DFT results

rVV10 run on Ta₄AlC₃ MAX phase (remark: the same as without the splitting, since it is a metal in rVV10) finished: highest phonon at Γ with LO-TO splitting = 688 cm⁻¹
PBE+D3 run on fluorite-type SrCl2 (Fm-3m) finished: highest phonon at Γ with LO-TO splitting = 226 cm⁻¹, LO phonon at Γ = 226 cm⁻¹; vs measured: zone-centre LO phonon 243 cm⁻¹ (fluorite)